Calculated properties

r2SCAN+rVV10//rev-vdW-DF2 gives the reaction Si3H8* → SiH3SiH2SiH2* + H* on Ni-terminated δ-Ni2Si(100) (axes b < a < c) precovered with 2.9 PF3 per nm² (surface cell area 1.05 nm²) (remark: not checked against measurements; the layer rearranges into a higher form than its reference, and a lower one may exist; an adsorbate has partly split; it may split as it lands) a surface reaction energy ΔE, each adsorbate in its own cell of -0.34 eV.
PBEsol ΔSCF on r2SCAN+rVV10 geometries predicts that a surface F atom (bonded to Hf; 0.5 Å below the adsorbate-free surface's top heavy atom) beside intact adsorbed MoF6 on fluorinated monoclinic HfO2(-111) surface (18.3 F/nm²) (adsorbed at a surface density of 0.76 × 10¹⁴ per cm²) (remark: its lab check passed, but had no case like this; the surface is metastable, as it has a lower form; a bond of the surface opens) has a binding energy Eb of the fluorine 1s level with respect to the vacuum level of the surface without adsorbates (calibrated to one measured line) of 691.09 eV.
HSE06 on r2SCAN geometries gives an O atom (bonded to 2 In and 2 Ga; 3.88 Å from the defect) at an O vacancy with one H 2.5 Å away (charge -1; as H on metal; the missing O was bonded to 2 In, 1 Ga and 1 Zn; the metals nearest to the vacant site are In at 1.8 Å, In at 1.9 Å, Ga at 2.3 Å, Zn at 2.5 Å and Zn at 3.7 Å) in a-In–Ga–Zn–O with cation ratio In:Ga:Zn = 1:3:2 (remark: such values missed their lab check; a learned potential made the glass; metals trap two of the electrons, and in HSE06 such forms are almost never as stable as charge +1; the sign means little, as η is near 1) an electric quadrupole coupling constant C_Q of the O-17 nucleus of -2.06 MHz.
ωB97X-D3(BJ) predicts that Al(CH3)2Cl + BBr3 → Al(CH3)BrCl + BBr2CH3 (gas-phase ligand exchange) has a ΔrS(298 K, 1 bar) of 9.9 J/(mol K) and a reaction zero-point energy change ΔE_ZPE of 5.2 kJ mol⁻¹.
rev-vdW-DF2 predicts that bond scission SiH3CH3* → SiH2CH3* + H* on Ru/Si-terminated CsCl-structure RuSi(110) bearing 2.1 coadsorbed trimethylenemethane per nm² (0.97 nm² cell, tmm: trimethylenemethane) (remark: this method missed its lab check on clean surfaces' barriers) has a reverse activation barrier from the separately adsorbed products of 0.59 eV, a transition-state energy referenced to the vapor-phase reactant of -1.09 eV and a difference in gas-referenced transition-state energy between the covered and clean surfaces (covered − clean) of 0.20 eV.
rev-vdW-DF2 predicts that the surface reaction Si3H8* + Cl* → SiH3SiH2SiH2* + HCl* on an Ni/Si-terminated NiSi(111) slab precovered with 6.9 Cl adatoms per nm² (surface cell area 1.16 nm²) (remark: this method missed its lab check on clean surfaces' barriers; an adsorbed state may be short-lived; the layer rearranges into a higher form than its reference, and a lower one may exist; the surface itself rearranges) has an activation barrier from reactants adsorbed at infinite separation of 1.17 eV.
HSE06 on r2SCAN geometries predicts that an O atom (bonded to 1 In and 3 Zn; 2.96 Å from the defect) at an O vacancy with one H 3.6 Å away (charge -1; as H on metal; the missing O was bonded to 2 In and 1 Zn; the metals nearest to the vacant site are In at 1.6 Å, In at 2.1 Å, In at 2.2 Å, Zn at 2.6 Å and Zn at 3.1 Å) in a-In–Ga–Zn–O with cation ratio In:Ga:Zn = 3:1:1 (remark: such values missed their lab check; a learned potential made the glass; it may ionize in a larger cell; metals trap two of the electrons, and in HSE06 such forms are almost never as stable as charge +1) has an electric quadrupole coupling constant C_Q of the O-17 nucleus of -3.57 MHz.
HSE06 at r2SCAN's lattice predicts that Ge on Zr's site next to interstitial O in monoclinic ZrO2 (P21/c) (charge +2, at a 3-fold site of O, C1 symmetry, local vibrational mode: the 2nd highest of 2, mainly a stretch of O-O) (remark: its lab check passed, but had no case like this; may lie within the host's longitudinal optical band) has an ω_harm of 932 cm⁻¹.